Simulation summary

PBE0-D3(BJ)//ωB97X-D3(BJ) run on gas-phase dissociative ionization e⁻ + SiMe2(NiPr2) → SiMe(NiPr2) + CH3⁺ + 2 e⁻ (remark: not checked against measurements) finished: thermochemical threshold at 0 K = 12.16 eV
ωB97M-V//ωB97X-D3(BJ) run on reaction NCl2Br(g) + e⁻ → NClBr⁺(g) + Cl(g) + 2e⁻ (remark: not checked against measurements) finished: thermochemical threshold at 0 K = 11.35 eV